Calculated properties

Q: What does DFT-HSE06 give for a Y atom (bonded to 6 O at 2.17 to 2.45 Å; 0.3 Å into the amorphous SiO2 from the interface) in a stack of amorphous Y2O3 on amorphous SiO2 (remark: one small model of the interface)?
A: The net charge on Y from ground-state IAO population analysis is 1.36 e.